First-principles data

formula, system, method, remark, energy of reaction per attached molecule starting from the unfunctionalised substrate and the gas (negative if downhill) [eV]
uncovered β-Ga2O3 (010) surface, "ordered monolayer of the phosphonic acid C10H6F17O3P (R-PO(OH)2 → RPO3H* + H*, R = 1H,1H,2H,2H-perfluorodecyl, H* on a surface anion), areal density 1.46 nm⁻², 1-molecule supercell", r²SCAN+rVV10 on rev-vdW-DF2 geometries, "not checked against measurements; the uncoated surface has a lower, rebuilt form; protons moved, so the layer isn't quite the equation's product", -5.48
clean NiAl(110), "ordered monolayer of the amine C4H11N (R-NH2 → RNH2*, R = butyl), areal density 3.46 nm⁻², 2-molecule supercell", optB88-vdW on rev-vdW-DF2 geometries, not checked against measurements, -1.26